DFT results

| Formula | Space group | Theory | Wavenumber of the highest-lying longitudinal polar phonon [1/cm] |
|---|---|---|---|
| LiVO(PO4) | No. 62 | r²SCAN+U and HSE06 | 1213 |
| LiGaW2O8 | No. 13 | r2SCAN | 989 |